Computed values

Within r²SCAN+rVV10, trigonal Pr<sub>2</sub>O<sub>3</sub>(0001) deposited on hexagonal WSe<sub>2</sub>(0001) is found to have a work of interfacial separation of 0.358 J m-2, a shortest film–substrate distance of 3.17 Å and an interfacial dipole of 0.0154 eV.
Within r²SCAN+rVV10, Fm-3m ZrB12(100) on Cmc21 Cs2Se3(010) (remark: this method failed a lab check: work of separation) is found to have a work of interfacial separation of 0.743 J m-2.
the Pd(111)/CdF<sub>2</sub>(111) interface was studied in r²SCAN+rVV10 (remark: this method failed a lab check: a work of adhesion's change between two substrates), where its work of separation (WoS) equals 0.820 J m-2, its work of adhesion (capped at twice the metal surface energy) equals 0.817 J m-2 and its Young–Dupré contact angle equals 125 deg.
Within r²SCAN+rVV10, Ibam SiSe2(110) on F-43m AlP(110) is found to have a work of interfacial separation of 0.276 J m-2, a shortest film–substrate distance of 2.83 Å and an interfacial dipole of -1.04 eV.